DFT results

We ran RPBE on a 4-atom Ag cluster on TiN(111), with a full layer of O in the places of the next N (lowest form found, unreacted with the surface) (remark: the same calculation in r2SCAN+rVV10 missed its lab check; a cluster changed between flat and heaped in this method; an idealized termination) and found that its per-atom dissociation energy of the supported cluster into isolated adatoms is 0.59 eV, its adatom detachment energy (one atom, final state an isolated adatom) is 0.34 eV, its formation energy per atom with respect to bulk metal is 0.90 eV, its energy released per atom on forming the adsorbed cluster from free gas-phase atoms (positive if exothermic) is 1.12 eV and its fragmentation energy, N → 2 + 2 atoms, both fragments adsorbed is 0.99 eV.
When Ta_6 on Si(111) terminated with 1 ML CH3, counted as one CH3 per top Si atom (most stable cluster geometry obtained, surface reaction not included) is calculated with HSE06+D3(BJ)//r2SCAN+rVV10 (remark: the same calculation in r2SCAN+rVV10 missed its lab check; may include a change of the surface itself; rests on an intact structure that is metastable against reacting with the surface), the per-atom dissociation energy of the supported cluster into isolated adatoms is 4.23 eV.
We ran r2SCAN+rVV10 on Mo_6 on the (101) face of α-cristobalite SiO2, single silanol number 4.9 OH/nm² (most stable cluster geometry obtained, surface reaction not included) (remark: this method missed its lab check; may include a change of the surface itself; rests on an intact structure that is metastable against reacting with the surface) and found that its per-atom dissociation energy of the supported cluster into isolated adatoms is 2.59 eV, its adatom detachment energy (one atom, final state an isolated adatom) is 3.59 eV, its formation energy per atom with respect to bulk metal is 3.02 eV, its energy released per atom on forming the adsorbed cluster from free gas-phase atoms (positive if exothermic) is 2.97 eV, its fragmentation energy, N → 4 + 2 atoms, both fragments adsorbed is 4.17 eV and its fragmentation energy, N → 3 + 3 atoms, both fragments adsorbed is 6.14 eV.